DFT results

1. the aqueous cleavage of the Si-O bond of SiH(CH3)2-OSiH3 (a cluster model of a silylated oxide or low-k film) by F⁻, 3 further explicit waters, etchant at 1 mol/L, associative path: ωB97M-V/SMD//B3LYP-D4 (remark: this method missed its lab check) reactant complex (RC) electronic energy relative to infinitely separated reactants -25.8 kJ/mol, ΔE<sub>elec</sub> of TS1 (Si-F formation) vs. separated reactants -0.4 kJ/mol, electronic energy of the intermediate adduct with respect to the isolated reactants -14.2 kJ/mol, ΔE<sub>elec</sub> of the Si–O bond-breaking transition state TS2 vs. separated reactants 1.0 kJ/mol, electronic energy ΔE of the product complex referenced to the free reactants 0.4 kJ/mol
2. Zr–O bond cleavage in Zr(OH)<sub>3</sub>-OZr(OH)<sub>3</sub> (a cluster model of ZrO<sub>2</sub>) by OH⁻ in aqueous solution, 4 extra explicit H2O, [etchant] = 1 M, hydrolysis pathway: ωB97M-V/SMD//B3LYP-D4 (remark: this method missed its lab check; includes the metal's uptake of water; the metal may hold too few waters; forms with a further bridge, which can be much lower, were left out) reactant complex (RC) electronic energy relative to infinitely separated reactants -206.8 kJ/mol, electronic barrier to Zr–O bond scission measured from the separated reactants -157.8 kJ/mol, electronic energy ΔE of the product complex referenced to the free reactants -180.6 kJ/mol
3. the aqueous cleavage of the Si-N bond of Si(NH2)(OH)2-NHSiH3 (a cluster model of silicon nitride) by H3PO4 with H3O⁺, 3 further explicit waters, etchant at 1 mol/L, its parts already together, associative path: ωB97M-V/SMD//B3LYP-D4 (remark: this method missed its lab check) reactant complex (RC) electronic energy relative to infinitely separated reactants -103.5 kJ/mol, ΔE<sub>elec</sub> of TS1 (Si-O formation) vs. separated reactants -91.2 kJ/mol, electronic energy ΔE of the first intermediate (an adduct) with the separated reactants as zero -125.5 kJ/mol, electronic energy of the hydrogen-transfer transition state (TS2) referenced to the infinitely separated reactants -101.5 kJ/mol, electronic energy of the addition intermediate Int2 relative to the separated-reactant asymptote -146.1 kJ/mol, electronic energy change from the separated reactants to transition state 3 (Si-N bond dissociation) -111.6 kJ/mol
4. Mo-O bond breaking by H2O in the water-solvated MoO<sub>2</sub>(OH)-OMoO<sub>2</sub>OH cluster model of MoO<sub>3</sub>, hydrolysis in pure water, 2 additional explicit water molecules: ωB97M-V/SMD//B3LYP-D4 (remark: this method missed its lab check; includes the metal's uptake of water; the metal may hold too few waters; forms with a further bridge, which can be much lower, were left out) reactant complex (RC) electronic energy relative to infinitely separated reactants -78.2 kJ/mol, electronic barrier to Mo–O bond scission measured from the separated reactants -40.2 kJ/mol, electronic energy ΔE of the product complex referenced to the free reactants -42.1 kJ/mol
5. aqueous cleavage of the Si-O bond of Si(OH)3-OAs(OH)2 (a cluster model of arsenic-doped oxide) by OH⁻ with N(CH3)4⁺, explicit solvation by 3 extra waters, 1 molar etchant in preassociated form, associative channel: ωB97M-V/SMD//B3LYP-D4 (remark: this method missed its lab check) reactant complex (RC) electronic energy relative to infinitely separated reactants -98.8 kJ/mol, TS1 electronic energy relative to infinitely separated reactants (Si-O bond forming, H transferring) -59.7 kJ/mol, electronic energy of the intermediate adduct with respect to the isolated reactants -84.1 kJ/mol, ΔE<sub>elec</sub> of the Si–O bond-breaking transition state TS2 vs. separated reactants -69.1 kJ/mol, electronic energy ΔE of the product complex referenced to the free reactants -101.4 kJ/mol
6. Si-Si cleavage by HF<sub>2</sub>⁻(aq) in silicon modeled as the SiF<sub>3</sub>-SiF<sub>3</sub> cluster, explicit solvation by 3 further H2O, 1 mol dm⁻³ etchant, by an associative mechanism: ωB97M-V/SMD//B3LYP-D4 (remark: this method missed its lab check) reactant complex (RC) electronic energy relative to infinitely separated reactants -81.6 kJ/mol, electronic energy ΔE of the first intermediate (an adduct) with the separated reactants as zero -125.4 kJ/mol, electronic energy of the second transition state relative to the separated reactants (Si-F forms and 2 H transfers) -121.4 kJ/mol, electronic energy of the addition intermediate Int2 relative to the separated-reactant asymptote -159.7 kJ/mol, electronic energy of the third transition state relative to the separated reactants (Si-Si breaks) -118.2 kJ/mol, relative electronic energy of intermediate 3 (bond cleaved, new group bound to the central atom) vs. separated reactants -128.7 kJ/mol
7. H<sub>3</sub>PO<sub>4</sub>-assisted attack of water on SiF<sub>3</sub>-OAl(OH)<sub>2</sub>(H<sub>2</sub>O) (a cluster representing aluminum silicate) that breaks the Si–O bond in aqueous solution, explicit solvation by 3 further H2O, 1 mol dm⁻³ etchant, by an associative mechanism: ωB97M-V/SMD//B3LYP-D4 (remark: this method missed its lab check; includes the metal's uptake of water; the metal may hold too few waters; forms with a further bridge, which can be much lower, were left out) reactant complex (RC) electronic energy relative to infinitely separated reactants -112.6 kJ/mol, TS1 electronic energy relative to infinitely separated reactants (Si-O bond forming, H transferring) -93.5 kJ/mol, electronic energy ΔE of the first intermediate (an adduct) with the separated reactants as zero -122.5 kJ/mol, electronic energy of the second transition state relative to the separated reactants, Si-O forms and H transfer -76.4 kJ/mol, electronic energy of the addition intermediate Int2 relative to the separated-reactant asymptote -125.7 kJ/mol, electronic energy of the third transition state (hydrogen transfer) with respect to the separated reactants -115.3 kJ/mol
8. reaction of HF with GeH<sub>2</sub>(SiH<sub>3</sub>)–SiH<sub>3</sub> (model compound for SiGe) that cleaves the Ge–Si linkage in aqueous solution, etchant at 1 mol/L, no additional explicit waters, direct adduct-free path: ωB97M-V/SMD//B3LYP-D4 (remark: this method missed its lab check) reactant complex (RC) electronic energy relative to infinitely separated reactants -6.6 kJ/mol, apparent electronic barrier ΔE‡ from the separated reactants, Ge-F forms, Ge-Si breaks and H transfer 170.0 kJ/mol, electronic energy ΔE of the product complex referenced to the free reactants -36.6 kJ/mol
9. reaction of H<sub>3</sub>PO<sub>4</sub> with MoO<sub>2</sub>(OH)–OMoO<sub>2</sub>OH (model compound for MoO<sub>3</sub>) that cleaves the Mo–O linkage in aqueous solution, plus 2 explicit H2O, etchant conc. 1 M, route beginning with attachment of the incoming group to the metal: ωB97M-V/SMD//B3LYP-D4 (remark: this method missed its lab check; includes the metal's uptake of water; the metal may hold too few waters; forms with a further bridge, which can be much lower, were left out) reactant complex (RC) electronic energy relative to infinitely separated reactants -76.8 kJ/mol, TS1 electronic energy relative to infinitely separated reactants (Mo-O bond forming, H transferring) -44.9 kJ/mol, electronic energy of intermediate I1 (bond retained, non-aqua ligand newly attached to the metal) measured from the separated-reactant limit -90.7 kJ/mol, electronic energy of the hydrogen-transfer transition state (TS2) referenced to the infinitely separated reactants -56.4 kJ/mol, E<sub>el</sub>(INT2) − E<sub>el</sub>(separated reactants) with the bond intact and a new non-H2O ligand on the metal -66.3 kJ/mol, electronic energy change from the separated reactants to transition state 3 (Mo-O bond dissociation) -38.4 kJ/mol